Calculated properties

- dimerized silicon (100)-(2×1) whose dimers each carry one hydrogen atom and one NH2 group, the latter always on the same side of the row, reaction N-H* + Si2Cl6 → N-Si(SiCl3)Cl2* + HCl (first ligand exchange; SiCl3 = trichlorosilyl), simulation cell of area 1.18 nm²: RPBE//r2SCAN+rVV10 (remark: not checked against measurements) binding energy of the reactant to the surface (negative if bound) 1.05 eV, ΔE from infinitely separated reactants to infinitely separated products 0.61 eV, reaction energy from isolated reactants to adsorbed products (before desorption) 0.70 eV, E_des of the gas-phase product -0.09 eV
- α-cristobalite SiO2(101) surface with 4.9 single silanols/nm², etch step (*O)2Si(OH)2 + HF(g) → (*O)SiF(OH)2 + *OH (HF breaking the Si-O back bond; once the site has reacted with 1 H2O), in-plane cell area of 1.63 nm²: HSE06-D3(BJ)//r2SCAN+rVV10 with a ωB97M-V cluster correction (remark: not checked against measurements) adsorption energy ΔE_ads of the unreacted species (more negative = more strongly bound) -0.60 eV, reaction energy ΔEr (product relative to isolated reactants) -0.40 eV
- clean GaAs(001)-c(4×4)β, reaction Ga(CH3)3(g) → Ga(CH3)2* + CH3* (dissociative adsorption) at the two atoms of one dimer (bare As and bare As), the dimer is the middle one of its block, 1.28 nm² cell: rev-vdW-DF2//r2SCAN+rVV10 (remark: not checked against measurements) E_ads of the unreacted molecule (negative = bound) -0.50 eV, ΔE_rxn from the separated reactants to the product -0.85 eV
- (2×2) oxygen-covered Ru(0001) surface at 1/4 monolayer coverage in hcp sites, reaction MeOH → OMe* + H* (dissociative adsorption), surface supercell of 1.01 nm²: r2SCAN+rVV10 (remark: not checked against measurements) E_ads of the unreacted molecule (negative = bound) -1.15 eV, ΔE_rxn from the separated reactants to the product -0.43 eV, reaction energy at the most stable site found, from separated reactants to product -1.11 eV
- beta-Si3N4 (0001) surface, 6.0 NH2/nm² + 6.0 NH/nm², reaction N-SiH2(NHtBu)* + NH3 → N-SiH2(NH2)* + tBuNH2 (co-reactant's ligand exchange; following N-H* + SiH2(NHtBu)2 → N-SiH2(NHtBu)* + tBuNH2; the grafted Si is bonded to one NH of the surface), surface supercell of 1.50 nm²: ωB97M-V//r2SCAN+rVV10 (remark: not checked against measurements) E_ads of the unreacted molecule (negative = bound) -0.36 eV, reaction energy after desorption of the gaseous product, relative to the separated reactants 0.12 eV, reaction energy from separated reactants to adsorbed products, before desorption -0.44 eV, desorption energy of the gas-phase product 0.56 eV
- (100) surface of Si0.5Ge0.5 in the 2×1 reconstruction with one H at each end of every dimer, etch step (*GeH)(*Si)2SiH + HF(g) → (*GeH)(*Si)SiHF + *SiH (HF breaking the Si-Si back bond), reacting Si initially bonded to H (1.49 Å), Si (2.35 Å), Si (2.36 Å) and Ge (2.46 Å), breaking the 2.36 Å bond, cell area 1.22 nm²: r2SCAN+rVV10 (remark: not checked against measurements; one random arrangement of the alloy) adsorption energy ΔE_ads of the unreacted species (more negative = more strongly bound) -0.24 eV, reaction energy ΔEr (product relative to isolated reactants) -0.61 eV
- otherwise hydrogen-covered germanium (110) surface, reaction AsH3(g) → AsH2* + H* (dissociative adsorption) at two bonded surface atoms (bare Ge and bare Ge), surface supercell of 1.36 nm²: HSE06-D3(BJ)//r2SCAN+rVV10 (remark: not checked against measurements) E_ads of the unreacted molecule (negative = bound) -0.84 eV, ΔE_rxn from the separated reactants to the product -1.97 eV
- uncovered amorphous HfO2 surface, etch step COF2(g) → COF (on 1 Hf and 1 O) + F (on 2 Hf) (COF2 breaking its C-F bond), cell area 1.19 nm²: ωB97M-V//r2SCAN+rVV10 (remark: not checked against measurements; one patch of a glass that a learned potential made) adsorption energy E_ads prior to reaction, with negative values for exothermic adsorption -1.18 eV, ΔE from the separated reactants to the product -2.95 eV
- bare monoclinic ZrO2(-111), etch step CF4(g) → CF3 (on 1 O) + F (on 1 Zr) (CF4 breaking its C-F bond), 1.33 nm² cell: HSE06-D3(BJ)//r2SCAN+rVV10 (remark: not checked against measurements) adsorption energy E_ads prior to reaction, with negative values for exothermic adsorption -0.28 eV, ΔE from the separated reactants to the product -2.07 eV
- clean (10-10) surface of AlN, reaction Al(CH3)3(g) → Al(CH3)2* + CH3* (dissociative adsorption; Al(CH3)2 goes to the N atom and CH3 to the Al atom) at two bonded surface atoms (bare Al and bare N), surface supercell of 1.23 nm²: ωB97M-V//r2SCAN+rVV10 (remark: not checked against measurements) E_ads of the unreacted molecule (negative = bound) -3.06 eV, ΔE_rxn from the separated reactants to the product -3.17 eV
- hydroxylated rutile-phase SnO2(110) bearing 4.7 terminal and 4.7 bridging OH groups per nm², reaction O-H* + MoO2Cl2 → O-MoO2Cl* + HCl (first ligand exchange), surface supercell of 1.29 nm²: r2SCAN+rVV10 (remark: not checked against measurements; sensitive to the slab's thickness) E_ads of the unreacted molecule (negative = bound) -1.04 eV, reaction energy after desorption of the gaseous product, relative to the separated reactants -0.21 eV, overall reaction energy at the best site found, separated reactants to separated products -0.32 eV, reaction energy from separated reactants to adsorbed products, before desorption -0.35 eV, desorption energy of the gas-phase product 0.14 eV